First-principles data

Task: estimate the transition-state theory on r2SCAN+rVV10 result for the etch step (*O)Si(OH)3 + H2O(g) + H2O(g) → *OH + H2O(g) + Si(OH)4(g) (H2O breaking the last Si-O back bond, with a second H2O as the proton's relay; once the site has reacted with 1 H2O) on hydroxylated α-quartz SiO2(0001) (9.7 geminal silanols/nm²) (1.44 nm² surface cell) (remark: this method missed its lab check on barriers; a higher saddle may lie on the way; the products lie above the transition state).
Answer: log10 of the rate constant in s⁻¹ for passage from the adsorbed state through the TS at 25 °C -23.1, log10 of the rate constant in s⁻¹ for passage from the adsorbed state through the TS at 250 °C -8.4 and log10 of the rate constant in s⁻¹ for passage from the adsorbed state through the TS at 600 °C -0.6

Q: What does transition-state theory on ωB97M-V//r2SCAN+rVV10 give for the reaction Si-H* + HfCp(NMe2)3 → Si-Hf(C5H5)(NMe2)2* + HNMe2 (ligand exchange on a hydrogen-ended surface) on H-passivated Si(100)-(2×1), each dimer atom bonded to one H (1.18 nm² surface cell) (remark: not checked against measurements)?
A: The common logarithm of the rate constant in s⁻¹ for the adsorbed reactant to cross the barrier at 100 °C is 2.1, the common logarithm of the rate constant in s⁻¹ for the adsorbed reactant to cross the barrier at 200 °C is 4.3, the common logarithm of the rate constant in s⁻¹ for the adsorbed reactant to cross the barrier at 300 °C is 5.7 and the common logarithm of the rate constant in s⁻¹ for the adsorbed reactant to cross the barrier at 400 °C is 6.7.